Task: estimate the MACE-MPA-0 (machine-learned potential) result for UPt2In (I4/mmm, tetragonal).
Answer: average volume per atom 20 Å³/atom